First-principles data

According to transition-state theory on optB88-vdW//r2SCAN+rVV10, the reaction HfCp(NMe2)3 → Hf(C5H5)(NMe2)2* + NMe2* (HfCp(NMe2)3 = (cyclopentadienyl)tris(dimethylamido)hafnium) at a full inhibitor layer of pyridine (bound by pyridine → C5H4N* + ½ H2; 4.7 per nm²), less one molecule per cell, on W (110), bare (1.48 nm² cell, gas at 10 Pa) (remark: not checked against measurements; a structure isn't fully relaxed; from a constrained structure, not a true saddle; the final products' energy is unknown; the inhibitors move aside, over an unknown barrier; with estimated vibrations) has a log10 of the net rate per site in s⁻¹ at 150 °C, ignoring competing reactions of -34.6, a log10 of the net rate per site in s⁻¹ at 250 °C, ignoring competing reactions of -29.3 and a log10 of the net rate per site in s⁻¹ at 350 °C, ignoring competing reactions of -25.7.

At the transition-state theory on rev-vdW-DF2//r2SCAN+rVV10 level, the reaction [C6H17N2Si]* + Hf(MeCp)2Me(OMe) → Me* + [C6H17N2Si]Hf(MeCp)2(OMe)* (Hf(MeCp)2Me(OMe) = methoxo(methyl)bis(methylcyclopentadienyl)hafnium) at a full inhibitor layer of bis(dimethylamino)dimethylsilane (bound by SiMe2(NMe2)2 → SiC6H17N2* + ½ H2; 1.9 per nm²) on bare Ru(0001) (1.57 nm² cell, gas at 10 Pa) (remark: not checked against measurements; an unconfirmed saddle; the product can fall back, so it assumes a further step that takes 1 s; with estimated vibrations) shows a log10 of the net rate per site in s⁻¹ at 150 °C, ignoring competing reactions of -22.4, a log10 of the net rate per site in s⁻¹ at 250 °C, ignoring competing reactions of -21.5 and a log10 of the net rate per site in s⁻¹ at 350 °C, ignoring competing reactions of -20.9.

At the transition-state theory on rev-vdW-DF2//r2SCAN+rVV10 level, the reaction Ge-H* + BuSH → Ge-SBu* + H2 (BuSH = butanethiol) on H-capped germanium (100)-(2×1) surface, one H on each atom of the dimers (1.28 nm² cell, gas at 10 Pa) (remark: this method missed its lab check on sticking probabilities) shows a log10 of the net rate per site in s⁻¹ at 150 °C, ignoring competing reactions of -13.6, a log10 of the net rate per site in s⁻¹ at 250 °C, ignoring competing reactions of -11.0, a log10 of the net rate per site in s⁻¹ at 350 °C, ignoring competing reactions of -9.3 and a log10 of the net rate per site in s⁻¹ at 450 °C, ignoring competing reactions of -8.0.

According to transition-state theory on ωB97M-V//r2SCAN+rVV10, the reaction O-H* + butanal → O-(butanal·H)* on amorphous SiO₂ film surface with an areal OH density of 4.1/nm² (1.45 nm² cell, gas at 10 Pa) (remark: r2SCAN+rVV10 missed its lab check on sticking probabilities; one patch of a glass that a learned potential made; the product can fall back, so it assumes a further step that takes 1 s; the slab has a lower form) has a log10 of the net rate per site in s⁻¹ at 150 °C, ignoring competing reactions of -7.2, a log10 of the net rate per site in s⁻¹ at 250 °C, ignoring competing reactions of -8.6, a log10 of the net rate per site in s⁻¹ at 350 °C, ignoring competing reactions of -9.5 and a log10 of the net rate per site in s⁻¹ at 450 °C, ignoring competing reactions of -10.2.

According to transition-state theory on ωB97M-V//r2SCAN+rVV10, the reaction Si-H* + HfCp2Me2 → Si-Hf(C5H5)2Me* + CH4 (HfCp2Me2 = bis(cyclopentadienyl)dimethylhafnium) on Si(100)-(2×1), with one H on each dimer atom (1.18 nm² cell, gas at 10 Pa) (remark: r2SCAN+rVV10 missed its lab check on sticking probabilities) has a log10 of the net rate per site in s⁻¹ at 150 °C, ignoring competing reactions of -9.1, a log10 of the net rate per site in s⁻¹ at 250 °C, ignoring competing reactions of -7.8, a log10 of the net rate per site in s⁻¹ at 350 °C, ignoring competing reactions of -6.9 and a log10 of the net rate per site in s⁻¹ at 450 °C, ignoring competing reactions of -6.3.

According to transition-state theory on ωB97M-V//r2SCAN+rVV10, the reaction Ru(chd)(CO)3 → Ru(chd)(CO)2* + CO (Ru(chd)(CO)3 = tricarbonyl(1,3-cyclohexadiene)ruthenium) at a full inhibitor layer of acetylacetone (enol) (bound by Hacac + NH2* → C5H7O2* + NH3; 3.4 per nm²) on a-Si₃N₄ slab terminated by NH₂ (4.3 nm⁻²) and NH (4.3 nm⁻²) (1.16 nm² cell, gas at 10 Pa) (remark: not checked against measurements; from a constrained structure, not a true saddle; its edge-sharing tetrahedra may be unusually reactive; one patch of a glass that a learned potential made; the final products' energy is unknown; the slab has a lower form; with estimated vibrations) has a log10 of the net rate per site in s⁻¹ at 150 °C, ignoring competing reactions of -57.2, a log10 of the net rate per site in s⁻¹ at 250 °C, ignoring competing reactions of -46.4 and a log10 of the net rate per site in s⁻¹ at 350 °C, ignoring competing reactions of -39.1.

At the transition-state theory on rev-vdW-DF2//r2SCAN+rVV10 level, the reaction RuO4 → RuO3* + O* at a full inhibitor layer of butylamine (bound by BuNH2 → C4H10N* + ½ H2; 5.6 per nm²) on pristine (100) surface of TiN (1.78 nm² cell, gas at 10 Pa) (remark: not checked against measurements; an unconfirmed saddle; its electronic state is in doubt; other bonds change too; the inhibitors move aside, over an unknown barrier; with estimated vibrations) shows a log10 of the net rate per site in s⁻¹ at 150 °C, ignoring competing reactions of 4.3, a log10 of the net rate per site in s⁻¹ at 250 °C, ignoring competing reactions of 4.3 and a log10 of the net rate per site in s⁻¹ at 350 °C, ignoring competing reactions of 4.2.

At the transition-state theory on r2SCAN+rVV10 level, the reaction [O]* + MoO2(acac)2 → acac* + [O]MoO2(acac) (MoO2(acac)2 = bis(acetylacetonato)dioxomolybdenum) at a full inhibitor layer of acetic acid (bound by AcOH → C2H3O* + O* + ½ H2; 3.9 per nm²) on Mo (110), bare (1.54 nm² cell, gas at 10 Pa) (remark: not checked against measurements; no saddle was found; the products lie above the transition state; with estimated vibrations) shows a log10 of the net rate per site in s⁻¹ at 150 °C, ignoring competing reactions of -51.2, a log10 of the net rate per site in s⁻¹ at 250 °C, ignoring competing reactions of -37.4 and a log10 of the net rate per site in s⁻¹ at 350 °C, ignoring competing reactions of -28.0.